First-principles data

formula  system  theory  remark  surface segregation energy of an interstitial solute from bulk MoSi<sub>2</sub> onto the TiN fracture surface (< 0 when bound) [eV]
B interstitial at the coincidence-site-lattice interface between tetragonal MoSi<sub>2</sub>(110) and N-terminated TiN(111)  one solute atom per 0.71 nm², matched at 4:9 surface cells, rotated by 0.1°, TiN strained by 0.9% and 0.6%  DFT (r2SCAN)  not checked against measurements; an idealized interface, with no sites tried inside the TiN; the fracture surfaces are metastable  -3.93